With r²SCAN, we obtain for half-Heusler GeNiZr(110) surface in F-43m, No. 216 (slab thickness = 4.1 Å) a nearest-neighbor distance averaged over all atoms of 2.380 Å, a film thickness (nucleus to nucleus) of 2.084 Å and a shortest nearest-neighbor distance of 2.319 Å. Calculations on the (100) surface of hafnium silver germanide (HfAgGe2) in P4/nmm, No. 129 (slab thickness = 5.8 Å) with rev-vdW-DF2 yield a DOS near EF (about ±0.2 eV) of 0.566 states/eV per atom. With LDA, we obtain for the (10-10) surface of scandium iron indium germanide (Sc3FeIn3Ge2) in P-62m, No. 189 (slab thickness = 6.1 Å) a net magnetic moment μ of 0.21 μB per atom. Calculations on As_C in CLaO in C2/m, No. 12 (on 1 of 8 sublattice sites) with PBEsol yield a substitution energy of 1.90 eV. Calculations on the (010) surface of cesium potassium bromide (CsK2Br3) in Immm, No. 71 (slab thickness = 13.7 Å) with HISS yield a theoretical band gap of 5.87 eV. With PBEsol, we obtain for Ga4GeSb2Te in I-42m, No. 121 (remark: without LO-TO splitting) a highest optical phonon frequency at Γ of 266 cm⁻¹. With r²SCAN, we obtain for the (100) surface of YTaO4 in Pmn21 (10.6 Å film) (remark: doubtful: the cells may differ in a second way, such as a distortion that only some of them made, so their differences needn't come from the stated change) a VBM depth below vacuum of 5.94 eV. With HSE06, we obtain for neutral v_Zn in strontium zinc oxide (Sr2ZnO3) in Immm, No. 71 (30-atom supercell, elemental reference states) a formation energy E_f of 4.25 eV. With r²SCAN, we obtain for the (10-10) surface of scandium hafnium nitride (ScHf2N3) in P-3m1, No. 164 (slab thickness = 5.5 Å) a surface energy γ of 3.08 J m-2. With HISS, we obtain for intermetallic Y2IrIn(110) surface in P4/mmm, No. 123 (slab thickness = 12.1 Å) a theoretical band gap of 0.00 eV. Calculations on intermetallic Hf5TaFe4(110) surface in P4/mmm, No. 123 (slab thickness = 8.8 Å) with r²SCAN yield a DOS near EF (about ±0.2 eV) of 0.818 states/eV per atom. Calculations on the (100) surface of CASN (CaAlSiN3) in P2_1, No. 4 (slab thickness = 9.8 Å) with N12-SX (remark: doubtful: it includes the strain energy of another functional's geometry) yield a surface energy γ of 1.60 J m-2. With PBEsol, we obtain for the (001) surface of manganese zirconium sulfide (MnZrS3) in P2_1/m, No. 11 (slab thickness = 14.4 Å) a net magnetic moment μ of 0.97 μB per atom. With HSE06, we obtain for Li_B in BCuS2 in I-42d, No. 122 (on 1 of 10 sublattice sites) (remark: doubtful: it includes the strain energy of another functional's geometry) a substitution energy of 0.80 eV. With LDA, we obtain for a neutral O interstitial in Ca2MnSnSe4 in P2/m (32-atom cell) a total magnetic moment per cell of 20 μ_B and a max. atomic spin moment ms of 4.710 μ_B. With r²SCAN, we obtain for the (010) surface of La3Mn2N5 in Immm (5.6 Å film) (remark: not the ground state; doubtful) a surface energy γ of 1.42 J m-2. With GAM, we obtain for the (111) surface of nickel digermanide (NiGe2) in Fm-3m, No. 225 (slab thickness = 13.1 Å) (remark: doubtful: it includes the strain energy of another functional's geometry) a surface energy γ of 0.56 J m-2. With HSE06, we obtain for Ge substituting for Sn in ZnIn2SnO6 in R3 (1 in 7) (remark: doubtful: it includes the strain energy of another functional's geometry) a substitution energy of -0.02 eV. With r²SCAN, we obtain for N substituting for S in Cu2GeSSe2 in Cm (1 in 6) a theoretical widest gap in the density of states around EF of 0.354 eV and a theoretical occupied-unoccupied gap of 0.000 eV. With HISS, we obtain for the (0001) surface of tin ditelluride (SnTe2) in P-3m1, No. 164 (slab thickness = 11.4 Å) a theoretical band gap of 0.00 eV. Calculations on intermetallic YPt2Al(11-20) surface in R-3m, No. 166 (slab thickness = 6.5 Å) with MS-PBEl (remark: doubtful: it includes the strain energy of another functional's geometry) yield a surface energy γ of 1.51 J m-2. With HSE12s, we obtain for Br5HfITi in Cm, No. 8 a theoretical band gap of 1.32 eV. With PBEsol, we obtain for the (110) surface of Ni5Ga4Al in P4/mmm (4.1 Å film) a DOS near EF (about ±0.2 eV) of 0.682 states/eV per atom. Calculations on Sc5Si2Te2 in Cmce with r²SCAN yield a volume per atom of 21.4 Å³ per atom.